PBEsol+D3(BJ) gives hexagonal Se1 Ti1 in P63/mmc (+1% strain along [0001], no Poisson relaxation) (remark: without LO-TO splitting) a highest phonon wavenumber at q = 0 (without LO–TO splitting) of 285 cm-1. r²SCAN gives YIrCoSi2 in I-4m2 an electrical resistivity at 300 K of 14.9 μΩ cm. GGA-PBEsol gives tetragonal Ba1 Ga2 Se4 in I4/m an electron effective mass m* of 0.64 m_0. mBJ predicts that monoclinic C1 F1 Sr1 in C2/m (remark: doubtful) has a direction-averaged hole mass mh (harmonic mean) of 4.292 m_0. r2SCAN+D3(BJ) gives hexagonal Mo1 Se4 V1 in P-6m2 a lowest zone-center optical phonon frequency (negative if imaginary) of 25.20 cm-1. GGA-PBEsol gives orthorhombic Bi1 Co1 S1 in Pmn21 (remark: without LO-TO splitting) a highest phonon wavenumber at q = 0 (without LO–TO splitting) of 345 cm-1. DD-r2SCANH+SOC gives Rb3TeF in Pm-3m (+3% biaxial strain in the (001) plane) a computed minimum vertical band gap of 3.700 eV. Measurements on Sb (amorphous) find a band gap of 0.1 eV. HSE gives tetragonal Sb in P4/mmm a computed bandgap energy of 0.00 eV.